{"compound": "ordered Hf0.5Ti2.5Si2", "space_group": "P4/m, no. 83", "method": "LDA", "remark": "doubtful: it includes the strain energy of another functional's geometry", "energy of mixing from Hf3Si2 and Ti3Si2 in the P4/mbm structure [meV/atom]": 15.98}